Na₆H₂ClF₃ (space group Cm)
functional: HSE06
enthalpy of mixing ΔH_mix from the P-3m1 end members Na₃HF₂ and Na₃HCl₂: 38.88 meV per atom